Calculated properties

## AlCl3 on hydroxylated m-HfO2(-111) (2.3 terminal OH, 2.3 bridging OH, 2.3 H2O per nm²), coverage 0.76 per nm², intact
r2SCAN+rVV10 in VASP results
remark: not checked against measurements; a bond of the surface opens
ΔE$_{ads}$ relative to ½ Al$_{2}$Cl$_{6}$(g): -2.30 eV

## electron-impact dissociative attachment of AlCl(OH2) gas forming Al(OH2) and Cl⁻
B2GP-PLYP-D3(BJ)//ωB97X-D3(BJ) results
remark: not checked against measurements; a structure keeps a stray imaginary mode
thermochemical threshold E$_{th}$(0 K): 1.62 eV

## amorphous TiO$_{2}$ with 4.1 OH/nm², Mo(CO)6 adsorbed, lateral cell area: 1.46 nm²
r2SCAN+rVV10 results
remark: one patch of a glass that a learned potential made
dipole moment change per cell upon adsorption (positive end outward = positive): 0.09 e Å
zero-point vibrational energy correction to E$_{ads}$: 0.02 eV
ΔS$_{ads}$^harm at 250 °C, 1 bar: -171 J/(mol K)

## wurtzite AlN with Sc on 25% of the cation sites, (0001) film at +1% biaxial strain, one quasi-random Al36Sc12N48 cell
r2SCAN+rVV10 results
remark: this method missed its lab check
k$_{t}$^2: 20.8 %

## a-InGaZnO$_{4}$ cooled at a rate of 3 × 10¹² K/s, O atom (neighbours Ga at 1.79 Å (which has 3 O), In at 2.11 Å (5 O), In at 2.29 Å (5 O); 2.33 Å from the defect) at an O vacancy holding one H (charge +1; as H on metal; the missing O was bonded to 2 In, 1 Ga and 1 Zn; nearest metals Ga at 1.6 Å, Zn at 2.0 Å, In at 2.2 Å, In at 2.6 Å and Zn at 3.3 Å)
r2SCAN meta-GGA results
remark: not checked against measurements; a learned potential made the glass; without the cell's charged background, about 0.2 eV higher per unit of positive charge; with the core hole its sign may differ
initial-state O 1s core-level binding energy shift relative to the O average in the defect-free film: -0.01 eV
initial-state ΔBE(O 1s) vs. the same atom without the defect: 0.64 eV

## dissociative electron attachment to gas-phase RhH(CO)$_{2}$ yielding Rh(CO)$_{2}$⁻ + H
B2GP-PLYP-D3(BJ)//ωB97X-D3(BJ) results
remark: not checked against measurements
thermochemical threshold E$_{th}$(0 K): 0.31 eV

## orthorhombic Tl$_{3}$Ca$_{7}$N$_{2}$ [Cmmm], r2SCAN-optimized geometry with lattice parameters c < a < b
r2SCAN meta-GGA results
ballistic conductance per unit area across the (111) plane: 0.398 ×10¹⁵ S/m²

## first transition state in the aqueous cleavage of the Sn-O bond of Sn(OH)3-OGa(OH)2(H2O) (a cluster model of an oxide of In, Ga, Zn or Sn, such as IGZO or ITO) by HF, 3 further explicit waters, etchant at 1 mol/L, a path on which the metal first binds the new group; at this point: Sn-F forms
B3LYP-D4/C-PCM results
distance between the central Sn and the leaving O: 2.128 angstrom
imaginary-mode frequency ν$_{i}$ (magnitude): 65 cm⁻¹
forming Sn–F bond distance: 3.303 angstrom
bond angle between the attacking and departing groups: 85 degrees

## N on O's site in amorphous In-Ga-Zn oxide (In:Ga:Zn = 2:1:3), at an O site originally bonded to Zn at 1.89 Å, In at 2.05 Å, In at 2.12 Å
HSE06 (relaxed in HSE06) results
remark: a learned potential made the glass; not checked against measurements, and a related check on crystals missed; one site in one model
U_eff: 0.44 eV

## hexagonal aluminum nitride [P6$_{3}$mc], knocked-on nitrogen atom, wurtzite, PKA bonded to 4 Al, 192-atom supercell at 0 K, recoil direction [0.45 -1 0.55 0.56], 32° from the direction to a bonded neighbor, impact parameter 1.0 Å with the Al atom 1.6 Å ahead, single trajectory at a PKA energy of 22.6 eV
r2SCAN meta-GGA results
remark: not checked against measurements
maximum potential energy along the trajectory relative to the perfect crystal: 18.91 eV

## amorphous In-Ga-Zn oxide (In:Ga:Zn = 1:1:4), Zn atom (bonded to 4 O at 1.92 to 2.09 Å), defect-free, quenched sample 1
HSE06 on r2SCAN geometries results
remark: such values missed their lab check; a learned potential made the glass
⁶⁷Zn quadrupole coupling C_Q (eQV_zz/h): 20.4 MHz

## hydroxylated m-ZrO$_{2}$(-111), bridging OH coverage 4.5 nm⁻², reaction O-H* + Ru(EtCp)2 → O-Ru(EtCp)* + EtCpH (Ru(EtCp)2 = bis(ethylcyclopentadienyl)ruthenium) at a full inhibitor layer of butylphosphonic acid (bound by BuPO3H2 + OH* → PC4H10O3* + H2O; 4.5 per nm²), less one molecule per cell,, 1.33 nm² slab cell, gas phase at 10 Pa
transition-state theory on HSE06-D3(BJ)//r2SCAN+rVV10 results
remark: not checked against measurements; from a constrained structure, not a true saddle; the final products' energy is unknown; the reference layer relaxed to a lower form; with estimated vibrations
log10(r$_{net}$ / s⁻¹) per site at 150 °C, competing reactions neglected: -57.7
log10(r$_{net}$ / s⁻¹) per site at 250 °C, competing reactions neglected: -47.1
log10(r$_{net}$ / s⁻¹) per site at 350 °C, competing reactions neglected: -39.8

## thermal ALD of Mo on Mo(110) using MoOF$_{4}$ and HCOOH, doses: 10 Pa for 2 s then 100 Pa for 10 s, with 5 s purges
a mean-field microkinetic model on RPBE//rev-vdW-DF2 (worse than guessing on published processes) results
remark: this model missed its lab check; saturation is unsure, as dense layers rebuild the surface; no growth of Mo; that may be false, as this functional puts deposition too far uphill
net Mo growth per cycle at 100 °C: 0.00 atoms/nm²
net Mo growth per cycle at 200 °C: 0.00 atoms/nm²
net Mo growth per cycle at 300 °C: 0.00 atoms/nm²
net Mo growth per cycle at 400 °C: 0.00 atoms/nm²

## interfacial Si dangling bond (O₂Si back-bonds) at the Si(001)/SiO$_{2}$ interface, structural model 2, 0.9 Å into the amorphous SiO2 from interface 1, total charge 0, reaction: Si-H → bare Si + H on a nearby anion
r2SCAN meta-GGA results
remark: one path at one site in one model; the same calculation in HSE06 missed its lab check
energy of the final state relative to the initial state: 2.61 eV

## InP [F-43m], in shear on (111) along [11-2], other stresses relaxed
GGA-PBEsol results
remark: the same calculation in r2SCAN missed its lab check
ideal shear strength (first maximum of the true stress): 3.98 GPa

## cubic boron nitride [F-43m], carbon-for-boron substitution, defect charge of -1
r2SCAN meta-GGA results
q$_{Bader}$(B) for one atom 2.7 Å from the defect center: 2.19 e
3-atom average of the B net atomic charge (Bader) at 3.1 Å from the defect center: 2.20 e
q$_{Bader}$(N) for one atom 3.6 Å from the defect center: -2.16 e
q$_{Bader}$(B) for one atom 4.1 Å from the defect center: 2.20 e
q$_{Bader}$(B) for one atom 4.5 Å from the defect center: 2.20 e

## reactant complex of the gas-phase oxidative addition Rh(acac) + SiH2Cl2 → Rh(SiH2Cl)(acac)Cl, triplet; acac: acetylacetonate
ωB97X-D3(BJ) results
remark: a ground state's spin is unsure
entropy minus the summed entropies of the isolated reactants, all at 1 bar and 298 K: -164.0 J/(mol K)

## amorphous oxide with a metal composition of In:Ga:Zn = 1:3:2, Ga atom (bonded to 4 O; 3.69 Å from the defect) at an O vacancy holding one H (charge -1; as H on metal; the missing O was bonded to 3 Ga; nearest metals Ga at 1.4 Å, In at 2.1 Å, Zn at 2.4 Å, Ga at 3.3 Å and Ga at 3.4 Å)
LAK on r2SCAN geometries results
remark: such values missed their lab check; a learned potential made the glass; metals trap two of the electrons, and in HSE06 such forms are almost never as stable as charge +1; the sign means little, as η is near 1
⁷¹Ga quadrupolar coupling constant C_Q: -9.8 MHz

## orthorhombic (Pca2_1) Hf$_{0.5}$Zr$_{0.5}$O$_{2}$(001) ferroelectric capacitor with Cu(111) electrodes at zero bias, 8 cation planes thick, ordered alloy, fcc Cu strained to fit the film, abrupt single-domain model, polarization counted from cubic fluorite, at the interface that the polarization points away from
r2SCAN+rVV10 results
remark: not checked against measurements
area-normalised count of contacts from film hafnium to electrode copper: 12.6 per nm²
length of the shortest contact between hafnium in the film and copper in the electrode: 2.98 angstrom
average Hf(film)–Cu(electrode) contact distance: 3.34 angstrom

## amorphous SiO2 with 4.1 OH per nm², reaction O-H* + Ru(tmm)(CO)3 → O-Ru(CO)3(tmm·H)* (Ru(tmm)(CO)3 = tricarbonyl(trimethylenemethane)ruthenium) at a full inhibitor layer of butanoic acid (bound by nPrCOOH + OH* → C4H7O2* + H2O; 3.4 per nm²), 1.45 nm² cell, gas at 10 Pa
transition-state theory on HSE06-D3(BJ)//r2SCAN+rVV10 results
remark: not checked against measurements; an unconfirmed saddle; one patch of a glass that a learned potential made; the product can fall back, so it assumes a further step that takes 1 s; the slab has a lower form; with estimated vibrations
log10(r$_{net}$ / s⁻¹) per site at 150 °C, competing reactions neglected: -27.6
log10(r$_{net}$ / s⁻¹) per site at 250 °C, competing reactions neglected: -25.0
log10(r$_{net}$ / s⁻¹) per site at 350 °C, competing reactions neglected: -23.3

## α-gallium nitride, complex of a boron-for-gallium substitution and the fluorine interstitial, charge -1, atom: F with 1 B at 1.37 Å, part of the defect
PBEsol ΔSCF on r2SCAN geometries results
remark: such values missed their lab check, which had only other elements
F 1s BE shift referenced to the fluorine-on-nitrogen defect with charge +2: -2.12 eV

## anatase cell of 12 TiO$_{2}$ units in which dysprosium replaces 2 of the titanium atoms and 1 oxygen atom is missing, stress-free P1 structure, lowest-energy arrangement identified, parent anatase axes, a ≤ b
PBEsol on r2SCAN+rVV10 geometries results
remark: not checked against measurements; the anatase cell is partly reconstructed
average Born effective charge of O along the a axis: -2.80 e
average Z*$_{bb}$(O): -2.62 e
mean cc component of the Born effective charge tensor of O: -2.79 e

## BuPO3H2 adsorbed on bare TiN(100), coverage 0.56 per nm², reacted: split into C4H10PO3 (on Ti) and H (on Ti), 1 O-H bond opened
r2SCAN+rVV10 results
remark: this method missed its lab check; other products may be lower
energy change on reactive adsorption of the gas-phase molecule (negative if exothermic): -3.46 eV

## Ru(0001), with a quarter layer of O in hcp hollows (2×2), Cl atom (bonded to Si, and to Ru of the surface) of intact adsorbed SiCl2, coverage 0.99 per nm²
RPBE ΔSCF on r2SCAN+rVV10 geometries results
remark: its lab check passed, but had no case like this; a bond of the surface opens
E$_{B}$(Cl 2p3/2) (E$_{F}$ = 0, calibrated to one experimental line): 198.80 eV